First-principles data

| Formula | Space group | Case | Theory | Remark | Result |
|---|---|---|---|---|---|
| MgLa₃Ru | Pm3̄m | - | MS1 | - | density of states N(E) averaged over approximately EF ± 0.2 eV 0.912 states/eV per atom |
| W₃CrB₄ | Imm2 | +1.5% uniaxial strain along [100] | r2SCAN meta-GGA | - | a 3.123 Å; b 3.078 Å; lattice parameter c 16.57 Å; density ρ 13.49 g/cm^3; avg. NN distance rNN 2.074 Å; minimum first-shell distance around W 2.292 Å |
| MnAg₃Se₄ | I4̄2m | spins alternating (001) planes | r2SCAN meta-GGA | doubtful: it includes the strain energy of another functional's geometry | total energy relative to the ferromagnetically initialized calculation 39.46 meV per Mn atom |
| Ni₃Ga | Fm3̄m | - | WC | - | V/N 11 Å^3/atom |